NbMnTe4 (#10) was studied in LDA, where its density of states within about 0.2 eV of the Fermi energy equals 0.728 states/eV per atom, its near-EF spin polarization equals 1.74 % and its largest local spin magnetic moment μ_spin equals 3.192 μB. HfTa2NbC4 (#25) was studied in optB88-vdW, where its density of states within about 0.2 eV of the Fermi energy equals 0.323 states/eV per atom. Within PBEsol, Ba2NiLi (#160) is found to have a density of states within about 0.2 eV of the Fermi energy of 1.027 states/eV per atom and a Fermi-surface average of vF of 2.413 10⁵ m/s. Within OFR2, Au7Ga (Fm-3m) is found to have a density of states within about 0.2 eV of the Fermi energy of 0.328 states/eV per atom. W4ZnGeC2 (#187) was studied in PBEsol, where its density of states within about 0.2 eV of the Fermi energy equals 0.442 states/eV per atom, its Voigt–Reuss–Hill shear modulus equals 109.2 GPa, its isotropic Young's modulus in the Voigt–Reuss–Hill (VRH) scheme equals 283.7 GPa, its elastic constant C11 equals 362.5 GPa, its elastic constant C12 equals 130.9 GPa and its elastic constant C13 equals 198.9 GPa. Lu2PbI2 (#166) (-0.75% biaxial strain in the (0001) plane) was studied in rVV10, where its density of states within about 0.2 eV of the Fermi energy equals 0.170 states/eV per atom, its energy difference ΔE with respect to the unstrained lattice equals 0.905 meV per atom and its average in-plane stress (tensile positive) equals -0.468 GPa. Within LDA (VWN), Ti5Ge (#65) is found to have a density of states within about 0.2 eV of the Fermi energy of 1.163 states/eV per atom. Within PBEsol, SrAg2PbS4 (#121) is found to have a density of states within about 0.2 eV of the Fermi energy of 0.529 states/eV per atom, a Voigt–Reuss–Hill shear modulus of 14.06 GPa, an isotropic Young's modulus in the Voigt–Reuss–Hill (VRH) scheme of 38.68 GPa and a ν (Hill average) of 0.375. SrCa3Ag (#221) was studied in HSE06 (remark: doubtful), where its density of states within about 0.2 eV of the Fermi energy equals 1.239 states/eV per atom. Within TPSS, α-ThSi2-type LaSi2 is found to have a density of states within about 0.2 eV of the Fermi energy of 0.518 states/eV per atom. Within OFR2, Sc2AgGa (Fm-3m) (remark: doubtful: the average over energy may be far from the value at the Fermi level itself, and can even change the other way) is found to have a density of states within about 0.2 eV of the Fermi energy of 0.676 states/eV per atom. CaNiGa2 (#63) was studied in r²SCAN+rVV10, where its density of states within about 0.2 eV of the Fermi energy equals 0.423 states/eV per atom. Within LDA, NbCd3 (#221) is found to have a density of states within about 0.2 eV of the Fermi energy of 0.399 states/eV per atom and a Fermi-surface average of vF of 4.939 10⁵ m/s. Within r²SCAN, Ti2ZrMo2 (#166) is found to have a density of states within about 0.2 eV of the Fermi energy of 1.148 states/eV per atom, a Drude ħω_p (rms average over x, y and z) of 3.885 eV, a bare in-plane plasma frequency ωp,ab of 3.427 eV, a Drude plasma energy ħω_p along the c axis of 4.669 eV, an orientationally averaged ρλ figure of merit of 10.25 10⁻¹⁶ Ω m² and a bulk resistivity × MFP, basal plane of 11.97 10⁻¹⁶ Ω m². Sc3AlO (Pm-3m) was studied in PBEsol, where its density of states within about 0.2 eV of the Fermi energy equals 0.636 states/eV per atom, its Voigt–Reuss–Hill shear modulus equals 71.09 GPa, its isotropic Young's modulus in the Voigt–Reuss–Hill (VRH) scheme equals 175.6 GPa, its elastic constant C11 equals 202.4 GPa, its elastic constant C12 equals 64.55 GPa and its elastic constant C44 equals 72.56 GPa. LaGa2 (#227) was studied in optB88-vdW, where its density of states within about 0.2 eV of the Fermi energy equals 0.617 states/eV per atom. Within PBEsol, Ni2Ge (#194) (-0.5% biaxial strain in the (11-20) plane) is found to have a density of states within about 0.2 eV of the Fermi energy of 0.601 states/eV per atom, an energy difference ΔE with respect to the unstrained lattice of 0.442 meV per atom and an average in-plane stress (tensile positive) of -1.331 GPa. LaSc2N (#166) (on the lattice of YSc2N) was studied in HSE06, where its density of states within about 0.2 eV of the Fermi energy equals 0.893 states/eV per atom and its Fermi-surface average of vF equals 3.299 10⁵ m/s. Cu4Al (#12) was studied in r²SCAN, where its density of states within about 0.2 eV of the Fermi energy equals 0.282 states/eV per atom, its Drude ħω_p (rms average over x, y and z) equals 8.637 eV and its orientationally averaged ρλ figure of merit equals 7.374 10⁻¹⁶ Ω m². RhPt3Zn4 (P4/mmm) was studied in HSEsol, where its density of states within about 0.2 eV of the Fermi energy equals 0.130 states/eV per atom. Within MGGAC, IrSn2 (#136) is found to have a density of states within about 0.2 eV of the Fermi energy of 0.278 states/eV per atom. Within r²SCAN+D3(BJ)-ATM, Zn2PS4 (#121) (on the lattice of Cu2PS4) is found to have a density of states within about 0.2 eV of the Fermi energy of 0.414 states/eV per atom. Within PBEsol, CaCo2Si2 (#139) (+1.2% biaxial strain in the (001) plane) is found to have a density of states within about 0.2 eV of the Fermi energy of 0.466 states/eV per atom, an energy difference ΔE with respect to the unstrained lattice of 3.560 meV per atom and an average in-plane stress (tensile positive) of 3.152 GPa. Within r²SCAN+SOC, TaTi2SiC4 (P3m1) is found to have a density of states within about 0.2 eV of the Fermi energy of 0.267 states/eV per atom.